Computed values

1. TaTi2Ru (P4/mmm, tetragonal): TM density of states N(E) averaged over approximately E_F ± 0.2 eV 0.908 states/eV per atom, mean carrier speed at the Fermi energy 3.811 10⁵ m/s
2. Ba2Sr2Ag (P4/mmm, tetragonal): rSCAN density of states N(E) averaged over approximately E_F ± 0.2 eV 0.955 states/eV per atom
3. half-Heusler ErPdSb: r²SCAN+SOC density of states N(E) averaged over approximately E_F ± 0.2 eV 1.611 states/eV per atom, maximum spin magnetic moment on a single atom 2.763 Bohr magnetons, magnitude of the largest atomic orbital magnetic moment 1.063 Bohr magnetons
4. BaAu2GaGe (I-4m2, tetragonal): HSE06 density of states N(E) averaged over approximately E_F ± 0.2 eV 0.364 states/eV per atom
5. Pt7Ni (Fm-3m, cubic), +2% isotropic strain within the (001) plane: r²SCAN+rVV10 density of states N(E) averaged over approximately E_F ± 0.2 eV 1.399 states/eV per atom, electron spin polarization in an energy window around E_F -29.86 %, maximum spin magnetic moment on a single atom 1.130 Bohr magnetons, strain energy 9.514 meV/atom, mean in-plane stress σ_∥ (positive = tensile) 4.828 GPa
6. ZnPt2In (Pmm2, orthorhombic): BEEF-vdW density of states N(E) averaged over approximately E_F ± 0.2 eV 0.286 states/eV per atom, mean carrier speed at the Fermi energy 10.46 10⁵ m/s
7. Ti5Al2 (C2/m), at 6 GPa: optB88-vdW density of states N(E) averaged over approximately E_F ± 0.2 eV 1.041 states/eV per atom
8. TaRuRh2 (P4/mmm, tetragonal): PBEsol+SOC density of states N(E) averaged over approximately E_F ± 0.2 eV 0.780 states/eV per atom
9. Hf2GaPb3 (P-4m2, tetragonal), under 3 GPa pressure: rSCAN density of states N(E) averaged over approximately E_F ± 0.2 eV 0.583 states/eV per atom
10. C40 vanadium disilicide (P6_222, hexagonal): PBEsol density of states N(E) averaged over approximately E_F ± 0.2 eV 0.587 states/eV per atom, total energy with respect to the P6422 structure 0.00 meV/atom
11. NiPt2Pd (P4/mmm): r²SCAN+rVV10 density of states N(E) averaged over approximately E_F ± 0.2 eV 0.760 states/eV per atom, mean carrier speed at the Fermi energy 4.978 10⁵ m/s, electron spin polarization in an energy window around E_F -35.96 %, maximum spin magnetic moment on a single atom 1.082 Bohr magnetons
12. ScAgZnSn (Pmmm, orthorhombic): HSE06 density of states N(E) averaged over approximately E_F ± 0.2 eV 0.383 states/eV per atom, mean carrier speed at the Fermi energy 7.313 10⁵ m/s, VRH shear modulus G 40.25 GPa, polycrystalline Young's modulus (Hill) 103.1 GPa, VRH Poisson's ratio 0.281, longitudinal wave speed c_L in a polycrystal 4.291 km s⁻¹
13. MgZrRu4 (F-43m, cubic), +3% (001) biaxial strain, out-of-plane dimension fixed: r2SCAN density of states N(E) averaged over approximately E_F ± 0.2 eV 1.167 states/eV per atom, strain energy 36.28 meV/atom, mean in-plane stress σ_∥ (positive = tensile) 11.23 GPa
14. NbNiCo4 (F-43m, cubic): PBEsol density of states N(E) averaged over approximately E_F ± 0.2 eV 1.730 states/eV per atom, electron spin polarization in an energy window around E_F -66.59 %, VRH shear modulus G 96.32 GPa, polycrystalline Young's modulus (Hill) 253.2 GPa, elastic modulus C11 350.5 GPa, elastic modulus C12 165.8 GPa
15. WIrCu (P4/nmm), on the lattice of RuIrCu: rSCAN density of states N(E) averaged over approximately E_F ± 0.2 eV 0.617 states/eV per atom
16. inverse Heusler Co2NiGa: r²SCAN-L density of states N(E) averaged over approximately E_F ± 0.2 eV 1.112 states/eV per atom, mean carrier speed at the Fermi energy 1.991 10⁵ m/s, electron spin polarization in an energy window around E_F -64.18 %, maximum spin magnetic moment on a single atom 1.521 Bohr magnetons
17. Ag2CuSn (Imm2, orthorhombic): PBEsol density of states N(E) averaged over approximately E_F ± 0.2 eV 0.261 states/eV per atom, mean carrier speed at the Fermi energy 9.150 10⁵ m/s, VRH shear modulus G 24.87 GPa, polycrystalline Young's modulus (Hill) 69.25 GPa, direction-averaged Drude plasma frequency 6.635 eV, intraband plasma energy for polarisation parallel to the basal plane 7.104 eV
18. Cu2CdSnSeTe3 (Cm, monoclinic), +3% strain applied along the [010] axis: LDA density of states N(E) averaged over approximately E_F ± 0.2 eV 0.046 states/eV per atom, strain energy 4.722 meV/atom, uniaxial stress σ (positive in tension) 1.831 GPa
19. La3Ge (I4/mmm, tetragonal), fixed La3Sn cell: BEEF-vdW density of states N(E) averaged over approximately E_F ± 0.2 eV 1.422 states/eV per atom, mean carrier speed at the Fermi energy 3.297 10⁵ m/s
20. gold(II) fluoride (Cmce, orthorhombic), +2% strain applied along the [001] axis: HSE06+D3(BJ) density of states N(E) averaged over approximately E_F ± 0.2 eV 0.269 states/eV per atom, strain energy 0.362 meV/atom, uniaxial stress σ (positive in tension) 0.397 GPa
21. CaCuSb (P63/mmc): PBEsol+D3 density of states N(E) averaged over approximately E_F ± 0.2 eV 0.134 states/eV per atom
22. BaNaMg2In2 (P-3m1, trigonal), fixed BaCaMg2In2 cell: r2SCAN density of states N(E) averaged over approximately E_F ± 0.2 eV 0.597 states/eV per atom, direction-averaged Drude plasma frequency 3.616 eV, intraband plasma energy for polarisation parallel to the basal plane 4.053 eV, Drude plasma energy ħω_p along the c axis 2.525 eV, directionally averaged resistivity–mean free path product 20.34 10⁻¹⁶ Ω m², (ρλ)_ab 16.54 10⁻¹⁶ Ω m²
23. Ca2YS3 (P-3m1), -3% uniaxial strain along [0001]: HSE06 density of states N(E) averaged over approximately E_F ± 0.2 eV 0.210 states/eV per atom, strain energy 6.197 meV/atom, uniaxial stress σ (positive in tension) -2.952 GPa
24. CrB-type niobium monoboride, +0.8% isotropic strain within the (001) plane: r2SCAN density of states N(E) averaged over approximately E_F ± 0.2 eV 0.232 states/eV per atom, mean carrier speed at the Fermi energy 6.117 10⁵ m/s, strain energy 2.618 meV/atom, mean in-plane stress σ_∥ (positive = tensile) 4.514 GPa